Computed values

PBE gives NbFeAs [F-43m, no. 216] a formation energy of -0.52 eV per atom.
r2SCAN+rVV10 gives IrTeCl [P63mc] a formation energy of -0.46 eV per atom.
r2SCAN+D4 gives BiSbTeSe2 [R3m, no. 160] a mass density of 6.77 g cm⁻³ and a decomposition energy ΔE_d (compound minus competing phases) of 48 meV per atom.
r2SCAN+U gives Gd2Ge2WSiO12 [P312, no. 149] a formation energy of -2.71 eV per atom.
PET-OMat, harmonic (on a structure that the potential relaxed and DFT didn't) predicts that FeTiSiO5 [C2/c] has a frequency of the softest zone-centre optic mode with a machine-learning interatomic potential (negative when imaginary) of -171 cm-1, a maximum phonon frequency at Γ from a machine-learned interatomic potential (no NAC) of 958 cm-1, a minimum phonon frequency over cell-doubling q-points with a machine-learned interatomic potential (negative values denote imaginary frequencies) of -163 cm-1, a MLIP minimum phonon frequency ω_min (negative if imaginary, otherwise 0) of -171 cm-1 and an upper limit of the phonon spectrum predicted by an ML potential of 1007 cm-1.
r2SCAN gives Y2Pt [Pnma, no. 62] a magnetic moment of 0.00 μ_B/atom.
PBE gives CsAl(SeO3)2 [P63mc, no. 186] a formation energy of -1.55 eV per atom.
r2SCAN gives LuAlO3 [Pnma] a mass density of 8.37 g cm⁻³, a decomposition energy ΔE_d (compound minus competing phases) of 8 meV per atom and a cohesive energy E_c of 6.90 eV per atom. Experimentally, it has a density of 8.34 g/cm³ (perovskite, single crystal).
r2SCANh predicts that LiCuSe [I4/mmm, no. 139] has a theoretical minimum vertical gap between the valence and conduction bands of 2.92 eV, a mass density of 3.49 g cm⁻³ and a decomposition energy ΔE_d (compound minus competing phases) of 122 meV per atom.
r2SCAN predicts that NbFeBe4 [P-6m2, no. 187] has a magnetic moment of 0.00 μ_B/atom.
r2SCAN+rVV10 gives ordered PdI2.5Br0.5 [P-1, no. 2] a mass density of 6.29 g cm⁻³, a decomposition energy ΔE_d (compound minus competing phases) of 15 meV per atom and a cohesive energy E_c of 2.42 eV per atom.
r2SCAN+U+rVV10 gives K3Ni4Cr2F18 [C2] a mass density of 3.35 g cm⁻³ and a decomposition energy ΔE_d (compound minus competing phases) of 65 meV per atom.
r2SCAN+rVV10 gives InGaSe3 [Cc, no. 9] a magnetic moment of 0.00 μ_B/atom.
r2SCAN predicts that Mn2GeP [Pmma, no. 51] has a formation energy of -0.33 eV per atom.
r2SCAN gives GdHf2O5F [Imm2, no. 44] an average volume per atom of 11.8 Å³/atom.
r2SCAN gives CdS2O7 [P21/c, no. 14] a mass density of 3.41 g cm⁻³, a decomposition energy ΔE_d (compound minus competing phases) of -48 meV per atom and a cohesive energy E_c of 4.10 eV per atom.